Simulation summary

We ran r2SCAN meta-GGA on MnNb3 (#65) and found that its energy of formation is 0.0 eV/atom.